DFT results

According to DFT (PBE), the (111) face-centered cubic cobalt metal surface (film 8.1 angstroms in thickness) has a surface energy of 2.0 J/m2. In experiments on Co (Fm-3m), the mean surface energy is 1.95 J/m² (solid-vapour, near melting point).

According to DFT (LDA), the (010) ordered W0.25Mo0.75 surface (Cmmm, orthorhombic) (film 6.7 angstroms in thickness) (remark: doubtful: it includes the strain energy of another functional's geometry) has a surface energy of 3.4 J/m2.

According to PET-OMat-S (machine-learned potential), the (110) RuNiGe2 surface (P4/mmm, tetragonal) (film 8.6 angstroms in thickness) has a surface energy of 0.7 J/m2.

According to PET-OMat-S (machine-learned potential), the (010) surface of TiCrH (Amm2) (8.0 Å film) has a surface energy of 1.9 J/m2.

According to DFT (PBE), the (001) surface of CrB-type VB (Cmcm) (8.9 Å film) has a surface energy of 3.9 J/m2.

According to DFT (PBEsol), the (001) surface of Pb3S2Se (Immm) (6.3 Å film) has a surface energy of 0.7 J/m2.

At the SevenNet-0 (machine-learned potential) level, the (010) surface of InScAl2O6 (P21/c) (7.7 Å film) shows a surface energy of 1.0 J/m2.

At the DFT (r2SCAN) level, the (010) surface of TiW (Cmmm) (4.5 Å film) shows a surface energy of 2.7 J/m2.

At the PBE+D3 level, the (11-20) surface of InGaBP3 (P3m1) (3.7 Å film) (remark: doubtful: it includes the strain energy of another functional's geometry) shows a surface energy of 0.4 J/m2.

According to MACE-MPA-0 (machine-learned potential), the (11-20) HgCd2S2Se surface (P3m1, trigonal) (film 8.4 angstroms in thickness) has a surface energy of 0.2 J/m2.

According to PBE+D3, the (10-11) α-gallia surface (film 4.2 angstroms in thickness) (remark: doubtful: it includes the strain energy of another functional's geometry) has a surface energy of 1.4 J/m2.

According to DFT (r2SCAN), the (100) ordered Sc0.75In0.25N surface (I4/mmm, tetragonal) (film 9.0 angstroms in thickness) has a surface energy of 1.2 J/m2.